TaV (Cmmm, #65)
functional: MACE-MPA-0 (machine-learned potential)
average volume per atom: 16 Å3/atom